Calculated properties

monoclinic RbAgCdCl4 (P2_1/m)
functional: r²SCAN+rVV10
effective electron mass at 7° to the [10−1] direction: 0.49 m_e
electron mass transverse to that direction: 0.45 m_e

In2NpBr4Cl2 (C2/m)
functional: r²SCAN+rVV10
electron m* (∥ a): 5.7 m_e
electron effective mass along [010]: 6.1 m_e
effective electron mass along c*: 35 m_e

BaSrIn2Cl6 (R3)
functional: r²SCAN+rVV10
in-plane electron effective mass m*ab: 1.6 m_e
c-axis electron effective mass: 0.93 m_e

monoclinic Ge2VBr6 (C2/m)
functional: r²SCAN+U+rVV10
electron effective mass along [010]: 0.36 m_e
effective electron mass at 28° to the [101] direction: 0.59 m_e
effective electron mass at 13° to the [10−1] direction: 4.9 m_e

rhombohedral Ba3Er4O9 (R32)
functional: DFT-r2SCAN
in-plane electron effective mass m*ab: 1.3 m_e
c-axis electron effective mass: 0.63 m_e

rhombohedral Gd6IrO12 (R-3)
functional: DFT-r2SCAN
in-plane electron effective mass m*ab: 34 m_e
c-axis electron effective mass: 18 m_e

orthorhombic Rb2ZnCrS4 (Fddd)
functional: r²SCAN+rVV10
electron m* (∥ a): 3.2 m_e
electron effective mass along [010]: 5.5 m_e
c-axis electron effective mass: 46 m_e

HgCdF6 (R-3)
functional: DFT-r2SCAN
in-plane electron effective mass m*ab: 7.2 m_e

orthorhombic FrTiVF6 (Imma)
functional: r²SCAN+U
electron effective mass along [010]: 2.4 m_e

orthorhombic CaMg14CrO16 (Pmmm)
functional: r²SCAN+U
electron m* (∥ a): 1.0 m_e
c-axis electron effective mass: 4.0 m_e
electron effective mass along [010]: 15 m_e

monoclinic ordered Sn0.25Ge0.75S (Pm)
functional: r²SCAN+rVV10
electron effective mass me* at 19° from the (001) normal: 0.46 m_e
effective electron mass at 19° to the a direction: 0.57 m_e
electron effective mass along [010]: 1.3 m_e

monoclinic C8H12N2O2 (P2_1/c)
functional: r²SCAN+rVV10
effective electron mass at 22° to the [101] direction: 20 m_e
electron effective mass along [010]: 24 m_e
effective electron mass at 28° to the [10−1] direction: 38 m_e

Rb3Rh2IrSe6 (C2/m)
functional: DFT-r2SCAN
electron m* (∥ a): 0.31 m_e
electron effective mass along [010]: 0.33 m_e
effective electron mass along c*: 0.60 m_e

orthorhombic In2CrPuO8 (Cmmm)
functional: DFT-r2SCAN
c-axis electron effective mass: 2.1 m_e
electron m* (∥ a): 2.4 m_e
electron effective mass along [010]: 5.1 m_e

orthorhombic Rb2MgHF3 (Immm)
functional: DFT-r2SCAN
electron effective mass along [010]: 0.56 m_e
electron m* (∥ a): 0.72 m_e
c-axis electron effective mass: 1.3 m_e

orthorhombic CsAgPuSe3 (Cmcm)
functional: r²SCAN+rVV10
electron m* (∥ a): 3.8 m_e
c-axis electron effective mass: 14 m_e